DFT results

r²SCAN predicts that K2PdSe2 (space group C2/m, monoclinic) has an a-axis lattice constant of 8.328 Å, a b-axis length of 9.680 Å and a c-axis lattice parameter of 3.771 Å. r²SCAN predicts that molybdenum replacing hafnium (13-fold site) in Hf6CoGa2 (space group P-62m, hexagonal) (doped with 16.7% molybdenum) has an a-axis lattice constant of 7.524 Å, a c-axis lattice parameter of 3.344 Å, an average distance from the dopant site to its 13 nearest neighbors of 3.017 Å and a relative change in volume per atom of -4.560 %. GGA-PBEsol gives a thin (100)-oriented layer of Ru4Ir4Co (film thickness ~8 Å, plane indexed on the ordered lattice) an a-axis lattice constant of 3.751 Å, a b-axis length of 7.995 Å, a mean distance to the closest neighbouring atom of 2.550 Å and a thickness d from the bottommost to the topmost atom of 6.477 Å. r²SCAN predicts that Fe7Co2 (space group P-3m1, trigonal) has an a-axis lattice constant of 4.015 Å and a c-axis lattice parameter of 7.412 Å. r2SCAN+D3(BJ) gives HfPt4S4Se6 (space group Cm, monoclinic) an a-axis lattice constant of 30.94 Å, a b-axis length of 3.647 Å and a c-axis lattice parameter of 5.731 Å. HSE predicts that nitrogen replacing germanium (site 2 of 2) in SnGe2Si9 (space group R3, rhombohedral) (1 out of 8) has an a-axis lattice constant of 6.702 Å, a c-axis lattice parameter of 19.51 Å, an average distance from the dopant site to its 4 nearest neighbors of 2.157 Å and a relative change in volume per atom of -2.140 %. r²SCAN gives Hf substituting for Y in YS2 (space group C2/m) (1 in 8) an a-axis lattice constant of 8.884 Å, a b-axis length of 4.182 Å, a c-axis lattice parameter of 7.280 Å, an average distance from the dopant site to its 7 nearest neighbors of 2.652 Å and a relative change in volume per atom of -2.463 %. r²SCAN gives Ca substituting for Sr (next to 7 Zn) in Sr4MgZn3 (space group Pmm2) (1 in 16) an a-axis lattice constant of 4.676 Å, a b-axis length of 4.720 Å, a c-axis lattice parameter of 11.96 Å, an average distance from the dopant site to its 7 nearest neighbors of 3.351 Å and a relative change in volume per atom of -1.100 %.